LDA run on Al2AsSb (space group No. 122), Ga_Al defect, 1 in 20 (remark: doubtful: it includes the strain energy of another functional's geometry) finished: energy of substitution = 0.2 eV
r2SCAN run on TaSi3C4 (space group No. 38), neutral V_Ta defect, 32-atom cell finished: average outward relaxation of the first-neighbor shell around the defect = 0.080 Å, maximum host-atom displacement = 0.155 Å
r2SCAN run on IrCuAl2(110) (space group No. 67), 8.6 Å film finished: density of states within about 0.2 eV of the Fermi energy = 0.354 states/eV per atom
r2SCAN+rVV10 run on Y2Ni2Te (space group No. 187), neutral Ni_i defect, 35-atom cell, from the pure elements (remark: doubtful: it includes the strain energy of another functional's geometry) finished: defect formation enthalpy ΔH_f = 0.5 eV
r2SCAN+rVV10 run on KOsOBr4 (space group No. 12) finished: mean atomic volume = 25 Å³/atom
HISS run on CuAlSSe(010) (space group No. 9), 3.8 Å film finished: ionization energy = 7.0 eV
PBEsol run on MgCdTa2Cu8 (space group P-4m2) finished: density of states within about 0.4 eV of the Fermi energy = 0.669 states/eV per atom, mixing energy relative to MgTaCu4 and CdTaCu4 in the F-43m structure = -3.714 meV atom⁻¹
PBEsol run on Nb2Ti3C5 (space group No. 166), neutral V_C defect (site 1 of 3), 40-atom cell finished: density of states within about 0.4 eV of the Fermi energy = 0.301 states/eV per atom
r2SCAN run on tetragonal rutile VO2, Co_V defect, 12.5% Co finished: density of states within about 0.4 eV of the Fermi energy = 0.410 states/eV per atom, near-E_F spin polarization = 93.09 %, total spin magnetic moment of the cell = 5.999 μ_B, maximum site-projected spin moment = 0.995 μ_B
MACE-MPA-0 (machine-learned potential) run on Ca3SiO4Br2 (space group P-1) finished: G_VRH = 18.15 GPa, Young's modulus (Voigt–Reuss–Hill average) = 46.88 GPa, ν (Hill average) = 0.291, longitudinal sound speed in the polycrystalline material = 4.302 km/s, polycrystalline transverse sound velocity = 2.334 km/s, elastic-constant Debye temperature T_D = 292.9 K
SCAN run on MgMoPt6 (space group No. 123), neutral Mg_Pt defect (next to 4 Mo and 8 Pt), 32-atom cell finished: density of states within about 0.4 eV of the Fermi energy = 0.591 states/eV per atom
HSE06+D3 run on Ca2PbI6 (space group No. 162), two-dimensional structure, 1 layer finished: mean nearest-neighbor separation = 3.160 Å, thickness excluding van der Waals radii = 3.567 Å, cell parameter a = 7.896 Å